Computed values

When a Zn atom (bonded to 4 O at 1.97 to 2.05 Å) in amorphous InGaZnO4 of low density (5.53 g/cm³) (defect-free, quenched sample 5) is calculated with r²SCAN with semicore states (remark: such values missed their lab check; a learned potential made the glass), the C_Q(⁶⁷Zn) is -19.3 MHz.